Task: estimate the rev-vdW-DF2 result for cleavage of bromine from surface-bound MoO2Br2, with MoO2Br and Br both staying adsorbed, on Mo5Si3(110) terminated by silicon (remark: this method missed its lab check; the barrier may be too low, as DFT didn't follow the whole path; it probably has a faster way to split).
Answer: intrinsic activation energy of the surface step, from the adsorbed reactant 0.52 eV and E_TS − E(gas-phase reactant) -2.43 eV

Task: estimate the HSE06 result for Cr on the Si site (Cr_Si) in disilicon dinitride oxide (Si2N2O) (Cmc2_1, #36) (charge +1, spin 1/2, about C1 symmetry, nucleus: Si with 1 O at 1.61 Å and 3 N at 1.71 to 1.76 Å, 3.07 Å from the atom with the most spin) (remark: the isotropic part lacks core polarization).
Answer: A_iso(²⁹Si) -11.9 MHz and ²⁹Si anisotropic HFCC A_aniso (A∥ = A_iso + 2A_aniso) -0.96 MHz

Q: What does r2SCAN give for Mg on the Ga site adjacent to B on the Ga site (Mg_Ga–B_Ga) in gallium nitride (GaN) (charge 0, C1 symmetry, local vibrational mode: the 5th highest of 9, mostly of atoms other than the defect's B, in a phonon gap) (remark: its lab check passed, but had no case like this)?
A: The harmonic vibrational wavenumber is 500 cm^-1.

Task: estimate the rev-vdW-DF2 result for the reaction Al(N(CH3)2)F* → Al(N(CH3)2)* + F* on Al-terminated NiAl(100) (remark: this method puts whole depositions too far uphill).
Answer: ΔE of reaction with adsorbates at infinite separation 0.01 eV

Q: What does optB86b-vdW on r2SCAN geometries give for Al diffusing by the vacancy mechanism in nickel disilicide (NiSi2) (Fm-3m, #225) (occupying the Si lattice site, associated with a missing Si atom) (remark: not checked against measurements)?
A: The vacancy–solute binding energy, positive for attraction is -0.08 eV.

Q: What does ωB97X-D3(BJ) give for the transition state for the gas-phase protolysis reaction HfFI3 + HF → HfF2I2 + HI (on the singlet potential energy surface)?
A: The r(H–I) for the bond being formed is 1.79 angstrom and the Mayer bond order of the developing hydrogen–iodine bond is 0.63.

Q: What does HSE06 on r2SCAN geometries give for an O atom (bonded to 3 In and 1 Zn; 2.84 Å from the defect) at an O vacancy holding one H (charge -1; as H on metal; the missing O was bonded to 4 In; nearest metals In at 1.7 Å, In at 1.8 Å, In at 2.2 Å, In at 2.4 Å and Zn at 3.2 Å) in amorphous multicomponent oxide with In, Ga and Zn cations in a mole ratio of 5:1:3 (remark: such values missed their lab check; a learned potential made the glass; it may ionize in a larger cell; metals trap two of the electrons, and in HSE06 such forms are almost never as stable as charge +1)?
A: The ¹⁷O C_Q is 2.80 MHz.

Task: estimate the ωB97M-V/C-PCM//B3LYP-D4 with no outer waters result for the reaction [Mn(H3SiO4)(H2O)5]⁺ + H3SiO4⁻ ⇌ [Mn(H3SiO4)2(H2O)4] + H2O in water (ligand, in any protonation state: silicate) (remark: the same calculation in ωB97M-V/SMD missed its lab check).
Answer: common logarithm of the equilibrium binding constant at 25 °C 12.4

Task: estimate the PBEsol result for lattice diffusion of Mg in fcc Ir (remark: the same calculation in r2SCAN missed its lab check).
Answer: Mg_Ir–V_Ir pair migration barrier 2.75 eV

Q: What does RPBE give for Ta_3 on W(110)-(2×1)-O (0.5 ML, threefold hollow sites) (most stable structure found, including reactions with the surface) (remark: the same calculation in r2SCAN+rVV10 missed its lab check; it reacts with the surface, and a lower structure may well be missing)?
A: The cluster binding energy per atom vs. separated adatoms on the surface (positive = bound) is 1.20 eV, the energy per atom relative to the bulk metal is -0.13 eV and the average binding energy per atom of the supported cluster, free-atom reference (positive = bound) is 7.61 eV.

Q: What does harmonic transition-state theory on RPBE//rev-vdW-DF2 give for the reaction MoO2I2* → MoO2I* + I* on Mo(321) precovered with 7.2 CO per nm² (1.11 nm² cell) (remark: the saddle has no imaginary mode on a rigid slab; the surface itself rearranges; the layer rearranges into a higher form than its reference, and a lower one may exist; may be too fast, as any rise to the separated fragments isn't counted)?
A: The decadic logarithm of the reactive sticking coefficient at 300 °C in the absence of blocking by the layer is 0.0.

Task: estimate the r2SCAN result for a H interstitial adjacent to a H interstitial (H_i–H_i) in α-tin monoxide (0 charge state, point group C4v).
Answer: bond length r(H–H) in the defect center 0.753 angstrom and total spin moment m_spin 0 μB

Task: estimate the ωB97M-V/SMD//B3LYP-D4 result for water attack on the Si-H bond of the SiH(GeH3)2-H cluster (model for SiGe), aided by H3PO4, in aqueous solution (direct reaction in 1 M etchant without forming an adduct, 3 extra explicit solvent waters) (remark: this method missed its lab check).
Answer: effective activation Gibbs energy at 25 °C (maximum rise above the lowest preceding minimum, reactants included) 139.3 kJ/mol, decadic logarithm of the Eyring–Polanyi rate per bond in s⁻¹ at 25 °C with etchant at 1 mol dm⁻³ -11.6 and dilute-limit log k at 25 °C (k = second-order Eyring rate constant per bond in M⁻¹ s⁻¹) -11.6

Task: estimate the ωB97M-V/SMD//B3LYP-D4 result for Si(SiH3)2F-H + H2O (aqueous Si–H cleavage, NH3-assisted, Si cluster model) (associative pathway, 3 additional explicit waters, etchant concentration 1 mol/L) (remark: this method missed its lab check).
Answer: gas-phase electronic contribution to the activation free energy at 25 °C -7.8 kJ/mol, continuum solvation contribution to the Gibbs energy of activation at 25 °C 8.2 kJ/mol, contribution of the zero-point energy change to the free energy of activation at 25 °C -1.9 kJ/mol, thermal enthalpy part of the Gibbs energy barrier at 25 °C -2.4 kJ/mol and entropic component of the activation free energy (−TΔS, 25 °C) 58.9 kJ/mol

Task: estimate the HSE06 result for a V_O–H complex near the Si(001)/Si4O5N2 interface (0.6 Å into the a-Si4O5N2 from interface 1) (remark: one site in one model; this method missed its lab check).
Answer: a_iso (29Si, atom with the most spin, q = 0) -445.2 MHz

Q: What does rev-vdW-DF2 on r2SCAN+rVV10 geometries give for the reaction Al-N + H2 → Al-H + H-N of one molecule with one Al-N bond in amorphous-phase Al3O3N (at a representative 1.85 Å Al–N bond, with the attacked Al coordinated by 2 O and 2 N, and the leaving N by 4 Al at 85°, 107° and 125° to that bond) (remark: not checked against measurements; a learned potential made the glass; the search is unsure in glasses with a metal)?
A: The initial-state energy (molecule next to the bond) referenced to the free gas and the bare glass is 1.53 eV.

Task: estimate the rev-vdW-DF2 result for the band of the Si-O stretch of OH bonded to Si (mixed with the bend of OH bonded to Si; motion of the slab's own bonds; one mode per cell) at the reacting site before the step O-MoCl3(OH)* + H2O → O-MoCl2(OH)2* + HCl (earlier: MoCl5 binds at O-H and loses Cl as HCl, then H2O replaces the grafted group's Cl with OH, releasing HCl) on alpha-cristobalite SiO2 (101) surface carrying 4.9 × 10¹⁴ single silanols/cm² (1.6 nm² per periodic cell) (remark: such values missed their lab check in r2SCAN+rVV10).
Answer: ω_harm 889 cm^-1

Task: estimate the ωB97M-V/C-PCM//B3LYP-D4 result for cleavage of Si(OH)3-SiH2BH3⁻ at its Si-Si bond by OH⁻ in water, as a cluster model for boron-doped silicon (associative pathway, 3 additional explicit waters, etchant concentration 1 mol/L) (remark: this method missed its lab check; the change with temperature is unreliable; continuum solvation is poor at so high a charge).
Answer: decadic logarithm of the Eyring–Polanyi rate per bond in s⁻¹ at 80 °C with etchant at 1 mol dm⁻³ 0.6

Q: What does PBEsol give for an Al interstitial (Al_i) in silicon (Si) (charge state +2, 1 unpaired electron)?
A: The distance between Al and its 4 nearest Si neighbours is 2.48 angstrom, the stretching force constant between aluminum and each of its 4 nearest silicon atoms is 4.9 eV/Å², the interatomic distance r between Al and its 5th–10th closest Si atoms is 2.75 angstrom and the Al–Si stretching force constant for the 5th to 10th nearest Si atoms is 1.8 eV/Å².

Q: What does ωB97M-V//ωB97X-D3(BJ) give for the gas-phase dissociation Ti(CH2Ph)Cl3⁺ → Ti(CH2Ph)Cl2 + Cl⁺ (remark: not checked against measurements)?
A: The dissociation energy (T = 0 K) is 8.50 eV.

Q: What does r2SCAN-D4//ωB97X-D3(BJ) give for the gas-phase ligand exchange Sb(N(CH3)2)3 + BH3 → SbH(N(CH3)2)2 + BH2N(CH3)2 (remark: not checked against measurements)?
A: The reaction enthalpy ΔH_r (298 K) is -154.9 kJ/mol.

Q: What does r2SCAN give for c-Si (Fd-3m) containing 1.5×10²¹ V atoms per cm³ on lattice sites (3.12 at.%) (periodic neutral impurities, r2SCAN lattice of the undoped host, spin-orbit coupling neglected) (remark: not checked against measurements; its carriers are neither clearly free nor bound)?
A: The CBM shift upon doping, with host-core alignment is 0.116 eV, the spectral weight retained by the conduction band edge is 61 %, the vanadium character of the conduction band edge is 19 % and the minority-spin CBM minus majority-spin CBM is -0.055 eV.

Q: What does r2SCAN ΔSCF give for an O atom (of a hydroxyl; neighbours In at 2.21 Å (which has 6 O), In at 2.23 Å (6 O), In at 2.29 Å (6 O); H at 0.972 Å; 0.97 Å from the defect) at interstitial H (charge +1; as a hydroxyl; nearest metals In at 2.6 Å, In at 2.6 Å, In at 2.6 Å, Ga at 2.7 Å and In at 2.8 Å) in amorphous multicomponent oxide with In, Ga and Zn cations in a mole ratio of 3:1:1 (remark: a learned potential made the glass; includes a lasting rearrangement of the glass; without the cell's charged background, about 0.2 eV higher per unit of positive charge)?
A: The E_B(O 1s) − ⟨E_B(O 1s, defect-free film)⟩ is 1.73 eV.

Q: What does PBEsol ΔSCF on HSE06+D3(BJ) geometries give for a Si atom (bonded to 4 O at 1.58 to 1.76 Å; 2.3 Å from the defect's centre; 2.9 Å into the amorphous SiO2 from the interface) at an O vacancy (charge +2; 2.7 Å into the amorphous SiO2 from the interface) in a stack of a-SiO2 on monolayer MoS2 (remark: atoms' shifts narrowly missed their lab check; one small model of the interface; atoms move off their sites; not converged with the cell's size; the frozen core made Si's shifts 12% too large in test molecules)?
A: The Si 2p XPS peak shift toward higher binding energy from the average position inside the amorphous SiO2 before the defect is introduced is 1.20 eV, the silicon 2p chemical shift excluding final-state screening, referred to the average photoemission line inside the amorphous SiO2 film without the defect is 2.09 eV and the core-hole relaxation contribution to the Si 2p chemical shift vs. the defect-free a-SiO2 interior average is -0.89 eV.

Task: estimate the r2SCAN (VASP) result for Sc on B's site at the coherent twin boundary on (111) in BP (F-43m) (a rotation twin, charge 0).
Answer: relaxation volume far from the fault 17.4 Å³

Task: estimate the r2SCAN+rVV10 result for ZB AlN containing 16.7% gallium and 16.7% lutetium (cation basis) (zero stress, one Al32Ga8Lu8N48 special quasirandom structure (SQS)) (remark: not checked against measurements).
Answer: a-axis lattice parameter 4.505 angstrom

Task: estimate the r2SCAN+rVV10 result for the reaction H(g) → H(surface) on ZrN(100) surface carrying 1.2 adsorbed hydrogen atoms per nm², with no adsorbates beforehand (0.84 nm² slab cell) (remark: not checked against measurements).
Answer: integral reaction energy at this coverage, averaged from zero coverage -2.61 eV

Task: estimate the r2SCAN ΔSCF result for Ti on Hf's site next to interstitial N in monoclinic HfO2 (P21/c) (charge -1, on the O site with 3 Hf at 2.04 to 2.14 Å, atom: Ti with 7 O at 1.94 to 2.50 Å and 1 N at 1.98 Å, part of the defect) (remark: such values missed their lab check, which had only other elements).
Answer: Ti 2p core-level shift with respect to Ti_Hf in the 0 charge state -1.04 eV, initial-state Ti 2p binding-energy shift with respect to the Ti_Hf defect with charge 0 -0.94 eV and final-state relaxation contribution to the Ti 2p BE shift (reference: Ti on the Hf sublattice at charge 0) -0.10 eV

Task: estimate the HSE06 result for Cr on the Ga site (Cr_Ga) in gallium phosphide (GaP) (charge 0, spin 3/2, about C3v symmetry, nucleus: P with 4 Ga at 2.36 to 2.37 Å, 5.93 Å from the atom with the most spin, mean of 6 alike) (remark: the isotropic part lacks core polarization).
Answer: smallest-magnitude principal value of the ³¹P hyperfine tensor -1.20 MHz, intermediate-magnitude principal value of the ³¹P hyperfine tensor -1.24 MHz and ³¹P HFC A_zz (principal value of largest magnitude) -5.77 MHz

Q: What does harmonic transition-state theory on rev-vdW-DF2 give for SiFI2* scission to SiFI* + I* on Si-terminated ZrSi2 (021) (axis convention c < a < b) (remark: this method missed its lab check on barriers)?
A: The log10 of the forward rate constant in s⁻¹ at 200 °C is 10.7, the log10 of the forward rate constant in s⁻¹ at 300 °C is 11.1, the log10 of the forward rate constant in s⁻¹ at 400 °C is 11.3 and the log10 of the reverse rate coefficient in s⁻¹ per surface site at 300 °C, for unit coverages of the reacting species is 2.7.

Task: estimate the r2SCAN result for an O atom (bonded to 2 In and 2 Zn; to 2 In and 1 Zn without the defect; 2.86 Å from the defect) at an O vacancy holding one H (charge -1; as H on metal; the missing O was bonded to 1 In, 1 Ga and 2 Zn; nearest metals Ga at 2.0 Å, Zn at 2.1 Å, Zn at 2.1 Å, In at 2.5 Å and Ga at 3.3 Å) in amorphous In-Ga-Zn oxide (In:Ga:Zn = 3:1:2) (remark: such values missed their lab check; a learned potential made the glass; it may ionize in a larger cell; metals trap two of the electrons, and in HSE06 such forms are almost never as stable as charge +1).
Answer: ¹⁷O C_Q 2.36 MHz and η_Q 0.44

Q: What does LAK on r2SCAN geometries give for an In atom (bonded to 5 O at 2.06 to 2.18 Å) in amorphous In-Ga-Zn oxide (In:Ga:Zn = 2:3:1) (defect-free, quenched sample 7) (remark: such values missed their lab check, which had only other elements; a learned potential made the glass)?
A: The ¹¹⁵In quadrupole coupling C_Q (eQV_zz/h) is 108 MHz.